According to DD-RSH-CAM, Ba₂TiPdO₆ [Fm3̄m, cubic] (on the lattice of Ba2ZrPdO6) has a computed lowest direct band-gap energy E_dir of 2.057 eV. According to PBEsol, Mo₂PtRh [I4/mmm, tetragonal] has a ΔEf of -0.28 eV/atom. At the r2SCAN level, ZrCoNiZn [F-43m] shows an atomic volume of 13.6 Å³ per atom. According to r2SCAN+rVV10, GeSb₂Te₄ [R3m, rhombohedral] (+1% biaxial strain in the (0001) plane) has an a of 4.265 Å, a lattice constant c of 42.51 Å, a ρ of 6.150 g cm⁻³, an average nearest-neighbor distance ⟨dNN⟩ of 2.973 Å, a shortest bond length from Sb to its first coordination sphere of 2.992 Å and a maximum first-shell bond length around antimony of 3.180 Å. As measured, unstrained GeSb2Te4 (stable, layered, R-3m) has a density of 6.467 g/cm³ (calculated from lattice parameters).